Simulation summary

B3LYP gives MgBeSn₂P₄ [I-4, No. 82] an ε_inf of 8.83, a lowest optical phonon frequency at Γ of 103 cm⁻¹ and a top of the phonon spectrum at Γ with the LO–TO correction applied of 512 cm⁻¹.
phonons at Γ and the response to a field (r²SCAN) predicts that ordered MgSe₀.₈S₀.₂ [Cmc2₁, No. 36] (temperature: 900, bands: hse06, carriers: electrons, doping: 19) has an ε_static as supplied to AMSET of 6.7 and a polar phonon effective energy ħω_eff of 44 meV.
r2SCAN gives Fe₇Ni [Im-3m, No. 229] a photon-energy span of the hyperbolic band of 0.00 eV, a CIELAB chroma of 4, a L* value of 79, an a* value of 0.00, a CIE 1976 colour parameter b* of 4 and a smallest principal value of ħω_p of 5.92 eV.
r2SCAN gives Na₃MgTl₄ [I4/mmm, No. 139] a volume of 26 Å³/atom.
r2SCAN predicts that C1b MnAuSn has a volume of 21 Å³/atom.
r2SCAN predicts that SrCaP2 [P-62m] has a compression modulus of 51 GPa.
When GaS (P63/mmc) is measured, the bulk modulus is 37 GPa. r²SCAN+D4 gives GaS [R3m, No. 160] a compression modulus of 35 GPa.
PBEsol predicts that Sc₄NiGe₈ [Pmm2, No. 25] has a magnetic moment of 0.0 μB per atom.
r²SCAN+rVV10 gives the (110) surface of Sr6Sb3O [Cmc21] a workfunction of 2.7 eV.
HSE06 gives ZnBeTe₂ [P-4m2, No. 115] a calculated band gap of 2.6 eV.
HSE06 predicts that ZnInAsTe [R3m] has a volume of 29 Å³/atom.
r2SCAN predicts that rock-salt YP [Fm-3m, No. 225] has a shear modulus of 64 GPa and a Young's modulus E of 156 GPa.
r2SCAN predicts that Ta₅Mn₃ [P-4m2, No. 115] has a volume of 16 Å³/atom.
HSE06 predicts that CaInON [Pca2₁, No. 29] has a calculated band gap of 2.0 eV.
AMSET without the carriers' screening of phonons (r²SCAN's bands fitted to HSE06's, with spin-orbit coupling) gives Cd3Te2Se [Cc] (temperature: 600, bands: hse06, carriers: holes, doping: 19) an AMSET-predicted Seebeck coefficient α at n_h = 10¹⁹ cm⁻³ and T = 600 K of 386 μV/K, a (S²σ)_max for hole doping (AMSET, T = 600 K) of 9.7 μW/(cm K²), a maximum p-type power factor along the best axis at 600 K from AMSET of 10.4 μW/(cm K²), a best-to-worst-axis S²σ ratio at 600 K from AMSET, at the hole concentration that maximises the best-axis S²σ of 1.2 and a p-type zT_max at 600 K for an assumed κ_lat of 0.43.
r²SCAN+U predicts that V₂SiO₄ [Fd-3m, No. 227] has a calculated direct gap E_g^dir of 2.41 eV.
r²SCAN with the gap of G₀W₀@r²SCAN, with independent particles gives Mg₂ZnAs₂ [P3m1, No. 156] (gap: G0W0) a highest principal refractive index n_max (λ → ∞) of 3.24 and a single-oscillator energy E_0 of 4.1 eV.
PBEsol, with HSE06's band energies gives RbMg4As2P [P4/mmm] a μ(m*_DOS/m_0)^(3/2) for electrons of 26 cm²/(V s), a weighted hole mobility μ(m*_DOS/m_e)^(3/2) of 57 cm²/(V s), a μ_h ⊥ c (tetragonal, trigonal or hexagonal) of 12 cm²/(V s), an electron mobility along [001] (tetragonal) or [0001] (trigonal or hexagonal) of 62 cm²/(V s) and an ambipolar charge-carrier mobility (μ_amb) of 28.4 cm²/(V s).
r2SCAN predicts that ordered CdSe₀.₂₅S₀.₇₅ [Pmn2₁, No. 31] has a crystal density of 4.95 g cm⁻³, a formation energy ΔE_cp relative to the most competing phases of 2 meV/atom and an atomisation energy per atom of 2.76 eV/atom.
r2SCAN gives Y₂Hf₃N₄ [P-3m1, No. 164] a crystal density of 10.06 g cm⁻³, a formation energy ΔE_cp relative to the most competing phases of 10 meV/atom, an atomisation energy per atom of 6.93 eV/atom and an electronic density of states at the Fermi level N(E_F) of 0.28 per eV per atom.
r2SCAN predicts that Sc₂Mg₂Ag [I4/mmm, No. 139] has a magnetic moment of 0.0 μB per atom.
HSE06 gives Li2Er2B2SeO10 [P21/c] (remark: 4f levels left out) a calculated band gap of 4.5 eV.
HSE06 gives AgZn₂InTe₄ [I-4, No. 82] a magnetic moment of 0.0 μB per atom.
HSE06 gives elpasolite Cs₂NaBiCl₆ a calculated direct gap E_g^dir of 4.85 eV.